Q: What does r²SCAN with a full core hole give for an O atom (of a hydroxyl; neighbours In at 2.11 Å (which has 6 O), In at 2.14 Å (6 O); H at 0.980 Å; 0.98 Å from the defect) at interstitial H (charge +1; as a hydroxyl; nearest metals In at 2.6 Å, Zn at 2.6 Å, In at 2.6 Å, Ga at 2.7 Å and Zn at 2.9 Å) in a-InGaZnO₄ cooled at a rate of 3 × 10¹² K/s (remark: such values missed their lab check; a learned potential made the glass; includes a lasting rearrangement of the glass)?
A: The shift of the onset of the O K-edge absorption (relative to the same atom without the defect) is 1.68 eV and the shift of the centroid of the O K-edge absorption (relative to the same atom without the defect) is 0.95 eV.